Computed values

EDIP (force field) run on zinc-blende silicon carbide, +2% uniaxial strain parallel to [110] finished: energy relative to the unstrained cell = 4.741 meV/atom, uniaxial stress, positive in tension = 7.198 GPa
SevenNet-0 (machine-learned potential) run on B1 niobium monocarbide, uniaxial ε_[001] = +1.5%, ε⊥ = 0 finished: energy relative to the unstrained cell = 4.320 meV/atom, uniaxial stress, positive in tension = 7.917 GPa
r²SCAN+D3(BJ) run on zinc-blende aluminum phosphide, ε_biax = +1.6% in the (110) plane, all other strains zero finished: energy relative to the unstrained cell = 7.052 meV/atom, mean in-plane stress, positive in tension = 3.391 GPa
PBEsol+D3(BJ) run on ZnMg₃O₄ in Pm-3m, ε_biax = -3% in the (001) plane, all other strains zero finished: energy relative to the unstrained cell = 23.44 meV/atom, mean in-plane stress, positive in tension = -14.81 GPa